| Formula | Symmetry | Theory | Remark | Mixing energy relative to Sb and As in the R-3m structure [meV atom⁻¹] |
|---|---|---|---|---|
| Sb3As | R3m | PET-OMat-S (machine-learned potential) | doubtful: the cell and its end members may not have kept one structure | 10.96 |